According to DFT-PBEsol, Sc2Pt2Ga(100) surface (space group Immm, #71) (d_slab = 4.2 Å) has a work function of 4.06 eV.
According to BEEF-vdW, FeAl6Si2(10-10) surface (space group P-62m, #189) (d_slab = 5.8 Å) has a work function of 4.36 eV.
At the hybrid DFT (HSE06) level, MnAu2Zn(110) surface (space group Fm-3m, #225) (d_slab = 6.6 Å) (remark: doubtful) shows a work function of 4.48 eV.
According to DFT (r2SCAN), a thin film exposing the (11-20) face of Zr2WVC4 (~8 Å thick, outermost Zr replaced by Hf) has a work function of 3.67 eV.
According to mTASK, In2AlN3(10-10) surface (space group P-3m1, #164) (d_slab = 13.6 Å) has a work function of 4.81 eV.
At the HISS level, a (11-20) film of GdB2 (about 8 Å thick, with Hf for the outermost Gd) shows a work function of 4.17 eV.
According to BEEF-vdW, Ru2Ni2Cu(110) surface (space group I4/mmm, #139) (d_slab = 7.4 Å) has a work function of 5.03 eV.
According to DFT-PBEsol, a neutral Ag monovacancy in a sheet of AgBrCl (36 atoms per supercell) has a work function of 6.47 eV.
At the hybrid DFT (HSE06) level, MoPd7(100) surface (space group I4/mmm, #139) (d_slab = 7.8 Å) shows a work function of 4.85 eV.
At the MS0 level, the (100) surface of Zr2IrPtSi2 (space group Pmn21) (7.8 Å film) shows a work function of 4.40 eV.
At the v2-sregTM level, Ba2AuCu(110) surface (space group Fm-3m, #225) (d_slab = 8.2 Å) shows a work function of 2.49 eV.
At the vdW-DF3-opt1 level, Ti4GaGeN2(11-20) surface (space group P-6m2, #187) (d_slab = 7.5 Å) shows a work function of 3.68 eV.
According to hybrid DFT (HSE06), the (100) surface of MnPt5 (space group Cmmm) (7.7 Å film) has a work function of 5.19 eV.
According to optB88-vdW, the (001) surface of Y2Ge3 (space group Immm) (12.5 Å film) has a work function of 1.60 eV.
At the DFT (r2SCAN) level, V4W5(010) surface (space group C2/m, #12) (d_slab = 6.5 Å) shows a work function of 4.90 eV.
According to hybrid DFT (HSE06), Y3PtGa3Sn2(10-10) surface (space group P-62m, #189) (d_slab = 18.8 Å) has a work function of 3.29 eV.
According to DFT-PBEsol, FePt2(101) surface (space group I41/amd, #141) (d_slab = 7.6 Å) has a work function of 5.18 eV.
At the HSE12s+SOC level, ReO3(10-10) surface (space group P6/mmm, #191) (d_slab = 6.2 Å) (remark: doubtful) shows a work function of 7.06 eV. Experimentally, ReO3 (Pm-3m) has a work function of 6.75 eV (polycrystalline thin film).
According to r²SCAN+D3(BJ)+SOC, SrCaSb(100) surface (space group I4/mmm, #139) (d_slab = 7.2 Å) has a work function of 2.88 eV.
At the HISS+SOC level, TiPtAu(110) surface (space group I4mm, #107) (d_slab = 7.1 Å) shows a work function of 4.91 eV.
At the DFT (r2SCAN) level, SrCa2MgAu4(10-10) surface (space group R-3m, #166) (d_slab = 5.7 Å) shows a work function of 3.00 eV.
At the DFT (r2SCAN) level, TaWMo2(110) surface (space group P4/mmm, #123) (d_slab = 9.0 Å) shows a work function of 4.65 eV.
According to hybrid DFT (HSE06), the (110) surface of Ti2ZnAl (space group P4/mmm) (5.9 Å film) has a work function of 3.84 eV.
According to DFT (LDA), YScPd4Sn2(11-20) surface (space group R-3m, #166) (d_slab = 9.3 Å) has a work function of 3.68 eV.
According to rev-vdW-DF2, Ge6SiC(11-20) surface (space group R3m, #160) (d_slab = 9.5 Å) has a work function of 4.34 eV.
According to DFT (r2SCAN), the (010) surface of Mg2Au3Cu (space group Cmmm) (6.7 Å film) has a work function of 4.30 eV.
At the SCAN+rVV10 level, Au2AgZn(110) surface (space group P4/mmm, #123) (d_slab = 8.5 Å) shows a work function of 4.77 eV.
At the v2-sregTM level, the (110) surface of Ti2MoNi (space group P4/mmm) (4.4 Å film) shows a work function of 4.40 eV.
At the DFT (r2SCAN) level, a (100) film of SrInN (about 10 Å thick (on the ordered crystal's own axes), with Ag for the outermost In) shows a work function of 3.02 eV.
According to DFT-PBEsol, a (010) film of TiRh2 (about 12 Å thick) has a work function of 4.92 eV.
At the optB88-vdW level, the (100) surface of LaZnRhGe2 (space group I-4m2) (4.2 Å film) shows a work function of 3.70 eV.
According to DFT-PBEsol, LaAuSn(110) surface (space group F-43m, #216) (d_slab = 9.7 Å) has a work function of 3.32 eV.